DFT (PBEsol) gives fluorite-type PtSn2(111) surface (3.7-Å-thick slab) a density of states within about 0.2 eV of the Fermi level of 0.714 states/eV per atom.
PET-OMat-S (machine-learned potential) predicts that a neutral Ti-site vacancy (V_Ti) (next to 3 C and 3 N) in Ti4CN3 (R-3m) (32 atoms per supercell, pure elements as reference) has a formation energy of 5.2 eV.
PET-MAD-S 1.6 (machine-learned potential) predicts that Cd2SnS3 (P21/m) has a shear modulus (Hill average) of 29.09 GPa, a Young's modulus (Hill average) of 76.20 GPa, a highest zone-centre vibration of the computed cell of 256.8 cm⁻¹, a Poisson's ratio (Hill average) of 0.310, a longitudinal speed of sound in a polycrystal of 4.329 km/s and a transverse speed of sound in a polycrystal of 2.272 km/s.
DFT (PBEsol) gives HfZrN2 (P-6m2) a lattice constant a of 3.142 Å, a lattice constant c of 5.412 Å, a density of 10.69 g/cm³, a mean distance to the nearest neighbour of 2.256 Å and a shortest distance between two atoms of 2.250 Å.